Computed values

When the reaction Hf(MeCp)(NH)* + H* → Hf(NH)* + MeCpH* on Hf/N-terminated HfN(100) (MeCpH: 1-methylcyclopentadiene) is calculated with rev-vdW-DF2 (remark: the saddle is only one stage's, and another may be higher; a lower path, on which other bonds change too, may exist; DFT didn't follow the whole path), the transition-state Hf–C bond length for the bond being broken is 3.28 Å, the transition-state C–H distance for the bond being formed is 1.12 Å, the TS imaginary mode frequency with a frozen slab (absolute value) is 48 cm-1, the net Bader charge of the adsorbate at the transition state is -1.26 e and the ZPE correction to Ea,fwd is 0.03 eV.